Computed values

According to r2SCAN+rVV10, K$_2$MnTe$_2$ (space group Ibam, orthorhombic) has a current spin polarization along the optimal direction of 0.0 %, a largest altermagnetic band splitting of 0.00 eV and a mean altermagnetic band splitting of 0.000 eV.
At the r²SCAN level, K$_2$Cu$_2$ZnO$_4$ (space group I4/mmm, tetragonal) shows a current spin polarization along the optimal direction of 8 %, a largest altermagnetic band splitting of 0.45 eV, a mean altermagnetic band splitting of 0.124 eV and a stabilization energy of the best altermagnetic state over the best non-altermagnetic state of 0.2 meV per magnetic atom.
At the r2SCAN+U+rVV10 level, NaV$_2$F$_7$ (space group Imma, orthorhombic) shows a current spin polarization along the optimal direction of 0.0 %, a largest altermagnetic band splitting of 0.00 eV, a mean altermagnetic band splitting of 0.000 eV and a stabilization energy of the best altermagnetic state over the best non-altermagnetic state of -2.7 meV per magnetic atom.
According to r2SCAN+U, Cs2TlFeF6 (space group Fm-3m) has a current spin polarization along the optimal direction of 0.0 %, a largest altermagnetic band splitting of 0.00 eV and a mean altermagnetic band splitting of 0.000 eV.
According to r2SCAN+U, Cr1 O3 Te1 (space group No. 62) has a current spin polarization along the optimal direction of 0.0 %, a largest altermagnetic band splitting of 0.00 eV, a mean altermagnetic band splitting of 0.000 eV and a stabilization energy of the best altermagnetic state over the best non-altermagnetic state of -0.6 meV per magnetic atom.
At the r2SCAN+U+rVV10 level, CsVI$_3$ (space group P6$_3$/mmc, hexagonal) shows a current spin polarization along the optimal direction of 0.0 %, a largest altermagnetic band splitting of 0.00 eV, a mean altermagnetic band splitting of 0.000 eV and a stabilization energy of the best altermagnetic state over the best non-altermagnetic state of -1.1 meV per magnetic atom.
According to r²SCAN, Cr2VF6 (space group P21/c) has a current spin polarization along the optimal direction of 0.0 %, a largest altermagnetic band splitting of 0.00 eV, a mean altermagnetic band splitting of 0.000 eV and a stabilization energy of the best altermagnetic state over the best non-altermagnetic state of -4.9 meV per magnetic atom.